Calculated properties

formula; symmetry; system; functional; net magnetization [μB per atom]
C10H14FeN4O12; P-1; 2 GPa; B1WC; 0.10